| Compound | Case | Functional | Remark | Harmonic wavenumber [cm-1] |
|---|---|---|---|---|
| Si(100)-(2×1) with the dangling bond of each dimer atom saturated by H | band of the symmetric Mo-O stretch of O bonded to Mo (one mode per cell) at the reacting site after the step Si-H* + MoO2Cl2 → Si-MoO2Cl* + HCl, 1.2 nm² surface cell | rev-vdW-DF2 | the product may have lower forms | 975 |
| amorphous SiO2 after drying (1.4 free OH/nm², with strained, exposed Si) | band of the O-H stretch of OH bonded to Si (one mode per cell) at the reacting site before the step O-H* + SiMe3(NMe2) → O-SiMe3* + HNMe2, 1.5 nm² surface cell | rev-vdW-DF2 | such values missed their lab check in r2SCAN+rVV10; one small patch, and a learned potential made the glass | 3715 |